With DFT-LDA, we obtain for orthorhombic AlScN2 (Cmmm) a largest normal-mode wavenumber at the simulation cell's Brillouin-zone center of 788.7 cm-1.
Calculations on Cs2CoCl4F2 (I4/mmm) with DFT (PBEsol) (remark: doubtful) yield a largest normal-mode wavenumber at the simulation cell's Brillouin-zone center of 594.8 cm-1.
Calculations on half-Heusler NiLuSb (F-43m) with DFT (r2SCAN) yield a largest normal-mode wavenumber at the simulation cell's Brillouin-zone center of 189.5 cm-1.
With PET-MAD-S 1.6 (machine-learned potential), we obtain for orthorhombic NbBaB4 (Cmmm) a largest normal-mode wavenumber at the simulation cell's Brillouin-zone center of 727.9 cm-1.